Computed values

formula, symmetry, system, method, remark, midgap formation energy [eV]
Li2HPO3·H2O, P21/c, "lithium monovacancy, Wyckoff position 4e at (0.31, 0.16, 0.44), chemical potentials fixed by the host's decomposition products", r²SCAN+rVV10 with HSE06 band edges, further charges may be stable, 0.66
GeS2, I-42d, "N on S's site, in the growth that favours it most", r²SCAN with HSE06 band edges, -, 2.43